formula, symmetry, case, method, remark, result
silver zinc fluoride Ag2ZnF4, #139, -, evGW0@r2SCAN, -, calculated smallest direct gap 4.711 eV
Hf4PtPd, P4/mmm, -, PBEsol, -, volume 18.7 Å³ per atom
LuHI2, #194, uniaxially strained by +1.6% along [11-20], HSE06+D3, -, calculated band gap 3.77 eV
hafnium ruthenium carbide HfRu3C, #221, "(110) biaxial strain, ε = +1.6%", OFR2, -, "density of states within about 0.2 eV of the Fermi level 0.298 states/eV per atom; energy relative to the unstrained cell 11.23 meV/atom; mean in-plane stress, positive in tension 8.456 GPa"
tin selenide Sn3Se4, #12, "(001) biaxial strain, ε = -1%", PBEsol, -, "density of states within about 0.2 eV of the Fermi level 0.377 states/eV per atom; energy relative to the unstrained cell 1.107 meV/atom; mean in-plane stress, positive in tension -0.645 GPa"
Ca2Ti2S3O3, #42, -, PBEsol, -, formation energy -2.38 eV per atom
hafnium gallium germanide Hf6Ga2Ge, #123, -, LDA, doubtful: it includes the strain energy of another functional's geometry, formation energy 0.13 eV per atom
BeSc2SiN4, #121, -, DD-r2SCANH, -, calculated band gap 3.17 eV
Kr, #225, -, LDA, doubtful, hole mass (harmonic mean over directions) 1.360 m_e
spinel CdIn2O4, -, -, HSE06, -, calculated smallest direct gap 2.608 eV
Ga2Mg5Bi, I4/mmm, -, PBEsol, -, density of states within about 0.2 eV of the Fermi level 0.413 states/eV per atom
Ag2TeCl6, #148, "R3 ordering, 67% unlike pairs", LDA, doubtful: it includes the strain energy of another functional's geometry, energy relative to the R-3 order with 67% unlike pairs 0.148 meV/atom
Tl2PBi, #122, "[001], [110] shear strain component = +4.5%", rMS-RPBEl, -, calculated band gap 0.00 eV
RbPdAu3C6N6, #149, -, r²SCAN, -, density 4.697 g/cm³; mean distance to the nearest neighbour 1.478 Å; lattice constant a 6.973 Å; lattice constant c 7.883 Å; mean distance from the Rb site to its 6 nearest neighbours 3.001 Å
Ca4SbBr5, C2/m, -, DD-RSH-CAM+SOC, -, calculated smallest direct gap 3.130 eV
Si2CGe, #8, "(001) biaxial strain, ε = -0.75%", r²SCAN, -, lattice constant a 12.86 Å; lattice constant b 3.427 Å; lattice constant c 8.482 Å; density 3.904 g/cm³; mean distance to the nearest neighbour 2.055 Å; shortest distance from Si to its first shell of neighbours 1.873 Å